Computed values

We ran DFT-r2SCAN on SrLa2Zn3Ag3 (P-62m) and found that its volume is 24.6 Å³/atom.
When Ta3As2 (P4/m) is calculated with BEEF-vdW, the formation energy is -0.33 eV/atom.